DFT results

At the ωB97X-D3(BJ) level, gaseous SrBr2⁺ (doublet, cation of: strontium dibromide) shows an energy of zero-point vibrations of 0.035 eV.
At the B2GP-PLYP-D3(BJ)//ωB97X-D3(BJ) level, the gas-phase dissociative ionization e⁻ + Pt(CO) → Pt + CO⁺ + 2 e⁻ (remark: not checked against measurements; includes a large, rough spin-orbit shift; a ground state's spin is unsure) shows a thermochemical reaction threshold ΔE(0 K) of 17.07 eV.
According to PBEsol + dilute-defect thermodynamics, Al on Ru's site in Ru2Al3 (I4/mmm) (remark: not checked against measurements) has an effective energy of formation of the defect at low temperature, stoichiometric crystal of 1.82 eV.
At the optB88-vdW//rev-vdW-DF2 level, the dissociation step *Mo(CH2CHCHCH2)(CH2CHCHCH) → *Mo(CH2CHCHCH2) + *CH2CHCHCH on the (110) facet of Mo (remark: the same calculation in rev-vdW-DF2 missed its lab check) shows an intrinsic activation energy of the surface step, from the adsorbed reactant of 0.87 eV.
According to r2SCAN+rVV10, antipolar orthorhombic (Pbca) HfO2 with Al on 6.25% of the cation sites and compensating vacancies on 1.56% of the O sites (clamped to the polar phase's (001) plane at -3% biaxial strain, in its own lowest orientation, one quasi-random Hf30Al2O63 cell) has an effective coordination of Al atoms of 5.7, an average bond distance of Al to its bonded neighbors of 1.957 Å, an effective coordination of Hf atoms of 6.7, an average bond distance of Hf to its bonded neighbors of 2.120 Å, an effective coordination of O atoms of 3.4 and an average bond distance of O to its bonded neighbors of 2.107 Å.
According to ωB97M-V/C-PCM//B3LYP-D4 with no outer waters, the aqueous equilibrium [Fe(H2O)6]²⁺ + Cl⁻ ⇌ [FeCl(H2O)5]⁺ + H2O (remark: the same calculation in ωB97M-V/SMD missed its lab check) has a log10 of the association constant at 25 °C of 6.8.
At the harmonic transition-state theory on RPBE//rev-vdW-DF2 level, the decomposition of surface-bound PFO to surface-bound PF and oxygen adatom on Rh(111) shows a log10(k1/s⁻¹), forward step, T = 200 °C of -2.2, a log10(k1/s⁻¹), forward step, T = 300 °C of 0.4, a log10(k1/s⁻¹), forward step, T = 400 °C of 2.3 and a log10 of the site-normalized backward rate constant in s⁻¹ at unit coverages, 300 °C of 2.0.
According to r2SCAN+rVV10, monoclinic ZrO2, space group P21/c, with Mg on 3.12% and Ta on 6.25% of cation sites (σ = 0, single SQS configuration, Zr29Ta2MgO64) has an effective coordination of O atoms of 3.4 and an average bond distance of O to its bonded neighbors of 2.133 Å.
At the RPBE//rev-vdW-DF2 level, the reaction SiCl4* → SiCl3* + Cl* on Si-terminated NiSi2(111) (remark: not checked against measurements) shows an energy change of the surface reaction, each species adsorbed on its own of -0.80 eV.
According to HSE06 on r2SCAN+rVV10 geometries, Be/O co-doped GaN (8.33% Be on metal sites, 8.33% O on anion sites) constrained to the flat-layered hexagonal geometry (σ = 0, single SQS configuration, Ga44Be4N44O4) (remark: not checked against measurements) has a valence band offset relative to the wurtzite phase (anion-aligned) of 0.45 eV and a ΔEc relative to wurtzite (anion-aligned) of -0.05 eV.
At the rev-vdW-DF2 level, the reaction CH3CHNCH3* → CH3CNCH3* + H* on Si-terminated MnP-type RhSi(011) (axes b < a < c) (remark: not checked against measurements) shows an energy change of the surface reaction, each species adsorbed on its own of 0.00 eV.
According to rev-vdW-DF2//r2SCAN+rVV10, the reaction Ti(NMe2)4 → C8H23N4Ti* + H* (by C-H scission; Ti(NMe2)4 = tetrakis(dimethylamido)titanium) at a full inhibitor layer of acetylacetone (enol) (bound by Hacac → C5H7O2* + ½ H2; 2.5 per nm²) on pristine Ru(0001) (supercell area of 1.57 nm²) (remark: not checked against measurements; the inhibitors move aside, over an unknown barrier) has a transition-state level, with the zero of energy at the separated reactants of 0.85 eV, a barrier height measured from the adsorbed state of 1.63 eV and a transition-state destabilization by the inhibitor (positive if raised), inhibited minus uninhibited surface at their respective best sites of 3.49 eV.
At the HSE06 hybrid DFT level, wurtzite AlN alloyed with Zn and Ta at 25% and 12.5% of the cation sites, respectively (σ = 0, single SQS configuration, Al30Zn12Ta6N48) (remark: the same calculation in r2SCAN+rVV10 missed its lab check) shows an electromechanical coupling coefficient k_t² of 8.8 %.
At the PBEsol ΔSCF on HSE06 geometries level, an Al atom (bonded to 6 O at 1.88 to 2.15 Å; 4.5 Å into the amorphous Al2O3 from the interface) in a stack of o-HfO2(100) on a-Al2O3 (remark: atoms' shifts narrowly missed their lab check; one small model of the interface; the frozen core made Al's shifts 12% off in test molecules) shows an Al 2p core-electron binding energy shift (ΔCEBE), with the a-Al2O3 interior average set to zero of 0.45 eV, an Al 2p binding energy shift without final-state screening, measured from the average line inside the amorphous Al2O3 of 0.52 eV and a core-hole screening contribution to the Al 2p shift with respect to the average line in the interior of the amorphous Al2O3 of -0.07 eV.
According to DFT-LDA, wz-GaN with a cation-site B concentration of 8.33% ((0001) film, -3% biaxial strain, Ga44B4N48 SQS cell, homogeneous polarization switching via the h-BN-like structure) has a switched charge density along c divided by two (Ps) of 154.0 μC/cm².
At the transition-state theory on HSE06-D3(BJ)//r2SCAN+rVV10 with a ωB97M-V cluster correction level, the reaction N-H* + Si2Cl6 → N-Si(SiCl3)Cl2* + HCl (first ligand exchange; SiCl3 = trichlorosilyl) on Si(100)-(2×1), with one NH2 and one H on each dimer, and every NH2 on the same side of the row (1.18 nm² cell) (remark: r2SCAN+rVV10 missed its lab check on barriers; the products lie above the transition state) shows a log_10 r for barrier crossing from the gas phase (r in s⁻¹ per unoccupied site, p = 1 Torr, T = 100 °C) of 4.4, a log_10 r for barrier crossing from the gas phase (r in s⁻¹ per unoccupied site, p = 1 Torr, T = 200 °C) of 3.0, a log_10 r for barrier crossing from the gas phase (r in s⁻¹ per unoccupied site, p = 1 Torr, T = 300 °C) of 2.1, a log_10 r for barrier crossing from the gas phase (r in s⁻¹ per unoccupied site, p = 1 Torr, T = 400 °C) of 1.5, a common logarithm of the rate coefficient in s⁻¹ for reaction from the adsorbed state at T = 100 °C of 9.1 and a common logarithm of the rate coefficient in s⁻¹ for reaction from the adsorbed state at T = 200 °C of 9.8.
According to LAK on r2SCAN geometries, a Ga atom (neighbours O at 1.79, 1.89, 1.95, 2.04 and 2.18 Å; nearest metal Ga at 2.96 Å; 2.4 Å from the defect) at interstitial H (charge +1; as a hydroxyl; nearest metals Ga at 2.4 Å, Ga at 2.5 Å, Ga at 2.6 Å, Ga at 2.6 Å and In at 2.7 Å) in non-crystalline In–Ga–Zn oxide with [In]:[Ga]:[Zn] = 1:4:1 (remark: such values missed their lab check; a learned potential made the glass) has a gallium-71 quadrupolar coupling C_Q of -22.8 MHz and a ηQ of 0.75.
At the LAK + Boltzmann transport with a constant relaxation time level, tetragonal Al8Cu4Lu (I4/mmm) (after r2SCAN structural relaxation) (remark: the same calculation in r2SCAN missed its lab check on Hall coefficients for a constant mean free path; a component's sign depends on the scattering that is assumed) shows an ordinary Hall coefficient R0 at 295 K in a weak field parallel to a (negative for electron-like carriers) of 5.13 ×10⁻¹⁰ m³/C, an ordinary Hall resistivity per unit field ρH/B at 295 K for weak B along c (negative for electron-like conduction) of 2.47 ×10⁻¹⁰ m³/C and an orientationally averaged weak-field ordinary Hall coefficient at 295 K of 4.24 ×10⁻¹⁰ m³/C.
According to harmonic transition-state theory on optB88-vdW//rev-vdW-DF2, the reaction Cu(hfac)2* → Cu(hfac)* + hfac* on Cu(111) (hfac: hexafluoroacetylacetonate) (remark: the same calculation in rev-vdW-DF2 missed its lab check on barriers) has a log10(k1/s⁻¹), forward step, T = 200 °C of 11.6, a log10(k1/s⁻¹), forward step, T = 300 °C of 11.8, a log10(k1/s⁻¹), forward step, T = 400 °C of 11.9, a log10 of the site-normalized backward rate constant in s⁻¹ at unit coverages, 300 °C of 12.9 and a log10 of the reactive uptake coefficient per gas-surface collision at T = 300 °C of 0.0.
At the ωB97M-V//r2SCAN+rVV10 level, the ligand transfer F* + BBr3 → Br* + BFBr2, which hands Br to a top Ga atom (originally bonded to 3 F and 2 O) on fluorinated β-Ga2O3(010), with 11.6 F per nm² (1.37 nm² cell) (remark: not checked against measurements; the surface is metastable, as it has a lower form) shows an E_ads of the reactant prior to reaction (more negative = stronger binding) of -1.76 eV and a ΔE (separated reactants → separated products, most stable surface structure found) of -1.29 eV.
According to B2GP-PLYP-D3(BJ)//ωB97X-D3(BJ), the gas-phase dissociative ionization e⁻ + WF5(SMe) → WF5⁺ + SMe + 2 e⁻ (remark: not checked against measurements) has a thermochemical reaction threshold ΔE(0 K) of 11.48 eV.
According to HSE06 hybrid DFT, O-vacancy defect in an a-In-Zn-O film composition of In:Zn = 1:2 (atomic) (sample #5 (156 atoms), Fermi level at the CBM, relative to ½O2) (remark: a learned potential made the glass; not checked against measurements; the highest saddle's energy is only estimated) has a sum of the lowest formation energy and the long-range migration barrier, charge +2 of 3.06 eV.
According to r2SCAN-D4//PBE0-D3(BJ), the gas-phase reaction Zr(NMe2)3(OtBu) → Zr(NMe2)3(OH) + Me2C=CH2 (remark: not checked against measurements) has an enthalpy change of the reaction at 298 K of 75.7 kJ/mol.
According to HSE06-D3(BJ)//r2SCAN+rVV10, the reaction Co* + HCOOH(g) → Co(HCOO)* + H* (on O) at a top Co atom (originally bonded to 5 O) on bare CoO(100) (1.42 nm² cell) (remark: not checked against measurements) has a ligand-uptake reaction energy of -1.48 eV.